First-principles data

At the HSE06-D3(BJ) on r2SCAN+rVV10 geometries level, the system of one Ne atom and an unsupported 1H-WSe<sub>2</sub> monolayer with one vacant Se site in its upper face (at the transition state for passing through) (remark: bonds of the sheet break open; new bonds form within the sheet) shows a calculated electronic bandgap at the Gamma point (periodic sheet, 80 atoms) of 0.67 eV. According to rev-vdW-DF2, an ordered monolayer of the carboxylic acid C5H10O2 (R-COOH → RCOO* + H*, R = butyl, H* on a surface anion) on clean (110) facet of RuO<sub>2</sub> (2.55 molecules per nm², 1 per cell) (remark: this kind of calculation missed its lab check; r2SCAN+rVV10's magnetism here may be an artefact; such tilts were far too large; without spin, though the layer may be magnetic) has a chain tilt with respect to the substrate normal of 88 °. According to r2SCAN+rVV10, O/Ag(111) with 6.9 O atoms nm⁻² adsorbed on the originally clean surface (0.86 nm² cell) (remark: a rebuilt layer, which a real surface needn't reach; from a provisional projection) has an average back-bond ICOHP to Ag before surface modification (bonds that stay intact, surface Ag that receives 2 added O) of -0.62 eV and a mean ICOHP per intact Ag–Ag back bond in the modified surface, surface Ag carrying 2 added O of -0.39 eV. According to ωB97X-D3(BJ), the transition state for conversion of Al(CH<sub>3</sub>O)(CH<sub>3</sub>)<sub>2</sub> and CH<sub>3</sub>OH into Al(CH<sub>3</sub>O)<sub>2</sub>(CH<sub>3</sub>) and CH<sub>4</sub> by homogeneous vapor-phase protonolysis (singlet path) has a d(H–C) of the forming bond of 1.48 angstrom and a MBO of the forming H–C bond of 0.39. At the r2SCAN+rVV10 level, (Y, P) co-doped anatase TiO<sub>2</sub> (1 Y_Ti + 1 P_Ti in 16 f.u.) (lowest arrangement found, stress-free) (remark: this method missed its lab check; the rutile cell can't hold a distortion that may lower it; these methods wrongly put other TiO2 phases below rutile) shows an energy with the rutile phase taken as zero of -6.2 meV per formula unit. According to r2SCAN+rVV10//rev-vdW-DF2, CH<sub>2</sub> adsorbed on Rh(111) precovered with hexafluoroacetylacetonate at 1.3 per nm² (1.57 nm² cell, hfac: hexafluoroacetylacetonate) (remark: the same calculation in rev-vdW-DF2 missed its lab check on clean surfaces; the slab's lower magnetic state isn't used; the clean surface's cell may differ in width) has an E<sub>ads</sub> − E<sub>ads</sub>(clean surface), positive if weaker of 0.01 eV. At the r2SCAN+rVV10//rev-vdW-DF2 level, the surface reaction Al(CH<sub>3</sub>)<sub>3</sub>(ads) → Al(CH<sub>3</sub>)<sub>2</sub>(ads) + CH<sub>3</sub>(ads) on Al/Sc-terminated Al<sub>3</sub>Sc(111) with preadsorbed Sc at a coverage of 10.3 nm⁻² (1.16 nm² cell) (remark: the same calculation in rev-vdW-DF2 missed its lab check on clean surfaces' barriers; may include the slab's own magnetism; the barrier may be too high, as the path starts above the reactants' lowest state) shows an E<sub>a</sub>,rev (from separately adsorbed products) of 0.75 eV. At the PBEsol on HSE06 geometries level, Si on the Hf site complexed with Nb on the Hf site in m-HfO<sub>2</sub> (charge 0, spin 1/2, about C1 symmetry, nucleus: Hf with 7 O at 2.09 to 2.25 Å, 3.44 Å from the atom with the most spin) shows a Voronoi atomic spin population ρ of 0.013 electrons. At the r2SCAN ΔSCF on HSE06 geometries level, an O atom (bonded to 3 Al at 1.76 to 2.08 Å; 2.8 Å from the defect's centre; 5.1 Å into the amorphous Al2O3 from the interface at the Ga face (0001) of Al0.25Ga0.75N) at an O vacancy (charge 0; 3.6 Å into the amorphous Al2O3 from the interface at the Ga face (0001) of Al0.25Ga0.75N) in a stack of Al<sub>2</sub>O<sub>3</sub> on (0001)-oriented Al<sub>0.25</sub>Ga<sub>0.75</sub>N (remark: atoms' shifts narrowly missed their lab check; one small model of the interface; the glass has partly ordered) shows an O 1s CLS vs. the same atom with the defect absent of -0.39 eV. According to HSE06, a Hf atom (bonded to 1 H at 1.91 Å and 6 O at 2.04 to 2.19 Å; bonded to the added H; 3.3 Å into the amorphous HfO2 from the interface) at interstitial H (charge -1; 3.5 Å into the amorphous HfO2 from the interface) in a stack of amorphous HfO2 on amorphous Al2O3 (remark: one small model of the interface; includes a wider rearrangement of the stack) has an IAO atomic charge of hafnium in the electronic ground state of 1.41 e. According to dielectric-dependent r2SCAN hybrid on r2SCAN geometries, P on N's site at the threading edge (a-type) dislocation in GaN (P63mc) (Burgers vector 1/3⟨11-20⟩, line along [0001], glide plane (1-100), core structure: 8 ring, one defect per 10.4 Å of line) (remark: the same calculation in r2SCAN missed its lab check in Si; the clean core has a lower form, which was corrected for; the core shifts or is rebuilt, so it depends on the defects' spacing) has a segregation energy to the dislocation for charge state 0, sign chosen so that positive means attraction of 3.04 eV. At the CCSD(T)//ωB97X-D3(BJ) level, the gas-phase dissociative ionization e⁻ + Te(NHMe)(NEtMe) → Te(NEtMe)⁺ + NHMe + 2 e⁻ (remark: not checked against measurements; a ground state's spin is unsure) shows a thermochemical threshold at 0 K of 9.31 eV. According to rev-vdW-DF2//r2SCAN+rVV10, the reaction PH3(g) + Cl* → PH2* + HCl(g) (exchange with a surface group; the molecule's H atom bonds to the surface group's Cl atom, and the rest of the molecule stays on the surface) at a surface Ga atom on otherwise clean GaAs(001)–c(4 × 4)-α (a neighbouring As bears H, the dimer is the middle one of its block, 1.28 nm² cell) (remark: not checked against measurements; the barrier may be largely the molecule's release from another site) has an E<sub>a</sub> from the adsorbed state of 1.51 eV, a TS energy vs. separated reactants of 0.81 eV and a reverse activation barrier measured from the adsorbed final state of 0.09 eV. At the HSE06 level, interstitial oxygen in amorphous indium gallium zinc oxide (In:Ga:Zn = 10:1:1) (Fermi level at the conduction band minimum, against ½O2) (remark: a learned potential made the glass; not checked against measurements, and a related check on crystals missed) shows a root-mean-square deviation of the formation energy from its site average, charge 0 of 0.21 eV. According to r2SCAN, a single interstitial Re atom in a-MoN (relaxed from the largest voids, mean over sites) (remark: a learned potential made the glass) has a Q<sub>B</sub>(Re), relaxed site of 1.05 e, a V<sub>B</sub>(Re), relaxed site of 13.7 Å^3, a m_Re at the local minimum of 0 μ_B and a minimum interatomic distance to Re at its resting site of 1.99 angstrom. At the HSE06 level, Sr on the Al site in B3 AlP shows a nearest-neighbour Sr–P distance, charge state +1 of 2.82 angstrom, a displacement of Sr from the lattice site in charge state +1 of 1.05 angstrom, a nearest-neighbour Sr–P distance, charge state 0 of 2.73 angstrom and a displacement of Sr from the lattice site in charge state 0 of 0.79 angstrom. At the HSE06 level, Bi on the Sc site in ordered Sc<sub>0.125</sub>Al<sub>0.875</sub>N (Cm) (an ordered alloy) shows a zero-phonon transition energy for hole capture by the q = 0 defect of 2.88 eV, a relaxation energy for hole capture in charge state 0 of 0.94 eV, an avg. phonon energy (h⁺ capture at q = 0) of 60 meV, a S (Huang–Rhys, lower bound) for h⁺ capture at q = 0 of 15.8, a classical hole capture barrier (q = 0) of 1.01 eV and a free-to-bound emission peak (radiative hole capture, initial q = 0) of 1.94 eV. At the r2SCAN molecular dynamics level, the recoil ejection of SiI from the surface of Si(100)-(2×1):H surface (one H per dimer atom) after substitution of I for H at 5.1 sites/nm² (kick along the outward normal to the group SiI as a whole, which has 3 Si-Si bonds to the surface and whose Si lies 2.35 Å below the highest atom, 1.18 nm² cell at 0 K) (remark: this method missed its lab check on differences between elements' cohesive energies; a weaker kick already tears the group apart; the threshold for a recoil of one of its atoms alone could be quite different) shows a threshold recoil energy (at which the Si leaves as Si) of 27.4 eV. According to HISS, F on N's site near the interface of Si3N4 on the polar faces of GaN (3.2 Å into the GaN from interface 1, the Ga face, (0001), of GaN against Si3N4) (remark: one site in one model; shallow levels aren't counted) has a stable charge state q at E<sub>F</sub> = E<sub>V</sub> (GaN) of 2 e and a thermodynamically stable charge state at E<sub>F</sub> = E<sub>CBM</sub> in GaN of 0.00 e. At the ωB97X-D3(BJ) level, the gas-phase protolysis MoCp2Cl2 + HCOOH → Mo(HCOO)CpCl2 + CpH shows an entropy of reaction at 298 K and 1 bar of 25.5 J/(mol K) and a vibrational zero-point term in Δ<sub>r</sub>H of -8.3 kJ/mol. According to LDA, antipolar orthorhombic (Pbca) HfO<sub>2</sub> doped with 12.5 cat.% Al, charge-compensated by oxygen vacancies on 3.12% of the O sites (clamped to the polar phase's (111) plane at 0% biaxial strain, in its own lowest orientation, one quasi-random Hf28Al4O62 cell) (remark: not checked against measurements) has a pseudocubic lattice parameter, shortest axis of 4.921 angstrom, a length of the middle pseudocubic axis of 4.974 angstrom and a longest pseudocubic lattice constant of 5.155 angstrom. According to r2SCAN+rVV10, a polar Pca2_1 Hf<sub>0.5</sub>Zr<sub>0.5</sub>O<sub>2</sub>(001) slab between the O faces of two RuO<sub>2</sub>(100) electrodes shorted together (8 cation planes thick, ordered alloy, rutile RuO2 strained to fit the film, abrupt single-domain model, polarization counted from cubic fluorite, with 1/2 O removed for each outermost cation at its top interface, polarized away from the top interface, at the interface that the polarization points toward) (remark: not checked against measurements; the film reconstructed here) has an interfacial Zr–Ru contact density (Zr in the film, Ru in the electrode) of 7.6 per nm², a shortest Zr(film)–Ru(electrode) distance of 2.93 angstrom and a mean interfacial bond length between film Zr and electrode Ru of 3.20 angstrom. According to RPBE on rescaled r2SCAN geometries, Br<sub>i</sub> migration in AlRu (Pm-3m) (remark: not checked against measurements; the small cell strains the interstitial, raising its energy; the small cell strains the saddle, raising its energy) has a migration energy for three-dimensional diffusion excluding zero-point energy of 0.90 eV and a 3D diffusion barrier with r2SCAN zero-point correction of 0.88 eV. According to optB88-vdW//rev-vdW-DF2, SiH<sub>3</sub>SiH<sub>2</sub>SiH<sub>2</sub>/CoSi<sub>2</sub>(111) (Si termination, CO precoverage 3.6 nm⁻²) (1.12 nm² cell) (remark: the same calculation in rev-vdW-DF2 missed its lab check on clean surfaces) has a formation energy referenced to gas-phase SiH<sub>4</sub> and H<sub>2</sub> of -0.70 eV. At the PBEsol level, the P21/c monoclinic phase of Hf<sub>0.5</sub>Zr<sub>0.5</sub>O<sub>2</sub> with Y dopants on 6.25% of cation sites and Ta co-dopants on 6.25% (clamped to the polar phase's (001) plane at -2% biaxial strain, in its own lowest orientation, one quasi-random Hf14Zr14Y2Ta2O64 cell) (remark: not checked against measurements) shows an energy above the polar Pca2_1 film of -39.3 meV per formula unit. At the r2SCAN+rVV10 level, the reaction Si-H + HCl → Si-Cl + H2 of one molecule with one Si-H bond in non-crystalline SiCN hydrogenated to 21 at.% H (cell formula Si<sub>46</sub>N<sub>32</sub>C<sub>26</sub>H<sub>28</sub>) (at one 1.49 Å bond picked for a low transition state, with the attacked Si bonded to 1 H and 3 C, and the leaving H to 1 Si, before the molecule comes) (remark: the glass is a bond-switching model) shows an atoms-in-molecules (AIM) charge on the Si undergoing attack of 2.72 e and an AIM charge on the departing hydrogen atom of -0.67 e. At the ωB97M-V/SMD//B3LYP-D4 level, the cleavage of the Si–Ge bond by aqueous OH⁻ in the Si(OH)<sub>3</sub>-Ge(SiH<sub>3</sub>)<sub>3</sub> cluster model of SiGe (3 further explicit waters, etchant at 1 mol/L, associative path) (remark: this method missed its lab check; ωB97M-V's barriers for Ge and SiGe are far above those from measured etch rates) shows a Gibbs free energy of activation ΔG‡ at 25 °C for the greatest climb from the reactants or any previously reached minimum of 56.5 kJ/mol, a base-10 logarithm of the per-bond Eyring rate in s⁻¹ at 25 °C and an etchant concentration of 1 mol L⁻¹ of 2.9 and a log_10 of the per-bond second-order Eyring rate constant (M⁻¹ s⁻¹) at 25 °C in the dilute limit of 6.4. At the PBE0-D3(BJ)//ωB97X-D3(BJ) level, gaseous SiMe3(hfac) (name: (hexafluoroacetylacetonato)trimethylsilane) (remark: not checked against measurements) shows an IP_vert of 9.79 eV, an IE_ad (cation made up of loosely associated fragments) of 8.37 eV, a vertical electron affinity of 1.05 eV, an EA_ad of 1.66 eV and a vertical electron detachment energy of the anion of 2.18 eV. According to harmonic transition-state theory on r2SCAN+rVV10//rev-vdW-DF2, SiH<sub>4</sub>(ads) → SiH<sub>3</sub>(ads) + H(ads) on WSi<sub>2</sub>(112) (tetragonal, Si termination, F precoverage 16.9 nm⁻²) (1.24 nm² cell) (remark: the same calculation in rev-vdW-DF2 missed its lab check on clean surfaces' barriers; the surface itself rearranges; the layer rearranges into a lower form than its reference; the layer rearranges into a higher form than its reference, and a lower one may exist; the layer has a lower arrangement that the search missed; may include a further rebuilding of the surface) has a base-10 logarithm of the per-site reverse rate constant in s⁻¹ at 300 °C and unit coverages of -2.2. According to r2SCAN+rVV10, the reaction W-O + NH3 → W-NH2 + H-O of one molecule with one W-O bond in WO<sub>3</sub> in the amorphous state (at one 1.94 Å bond picked for a low transition state, with the attacked W bonded to 5 O, and the leaving O to 2 W at an angle of 105° to the bond, at the transition state) (remark: a learned potential made the glass; other bonds change too; its cells are open ones, with large voids) has an imaginary frequency (rest of the glass fixed) of 533 cm^-1, a d(W–O) between the attacked and leaving atoms of 3.04 angstrom, a distance of the molecule's nitrogen atom from the attacked tungsten atom of 2.03 angstrom, a r(N_mol···H_transferred) of 1.37 angstrom and a distance of the transferred hydrogen atom from the leaving oxygen atom of 1.14 angstrom. At the transition-state theory on HSE06-D3(BJ)//r2SCAN+rVV10 with a CCSD(T) cluster correction level, the etch step (*O)SiF2(CH3) + HCl(g) → *OH + SiClF2(CH3)(g) (HCl breaking the last Si-O back bond) on SiO<sub>2</sub>(101) surface in the α-cristobalite phase with a silanol number of 4.9 OH/nm² (single silanols) (1.63 nm² cell) (remark: r2SCAN+rVV10 missed its lab check on barriers) shows a log₁₀ of the barrier-crossing rate (s⁻¹ per free site) from the gas phase at 25 °C and 1 Torr of -18.2, a log₁₀ of the barrier-crossing rate (s⁻¹ per free site) from the gas phase at 250 °C and 1 Torr of -9.6, a log₁₀ of the barrier-crossing rate (s⁻¹ per free site) from the gas phase at 600 °C and 1 Torr of -5.0, a base-10 logarithm of the first-order rate constant in s⁻¹ for reaction of the adsorbed reactant at 25 °C of -13.4, a base-10 logarithm of the first-order rate constant in s⁻¹ for reaction of the adsorbed reactant at 250 °C of -2.7 and a base-10 logarithm of the first-order rate constant in s⁻¹ for reaction of the adsorbed reactant at 600 °C of 3.0. According to r2SCAN-D4/SMD//B3LYP-D4, Si-O bond rupture in the Si(CH<sub>2</sub>OH)(OH)<sub>2</sub>-OSiH<sub>3</sub> model cluster by H<sub>3</sub>PO<sub>4</sub>-assisted water attack in aqueous solution, representing a low-k film or a silane monolayer (3 further explicit waters, etchant at 1 mol/L, associative path) (remark: this method missed its lab check; the change with temperature is unreliable) has a base-10 logarithm of the per-bond Eyring rate in s⁻¹ at 80 °C and an etchant concentration of 1 mol L⁻¹ of 2.2 and a base-10 logarithm of the per-bond Eyring rate in s⁻¹ at 160 °C and an etchant concentration of 1 mol L⁻¹ of 2.0.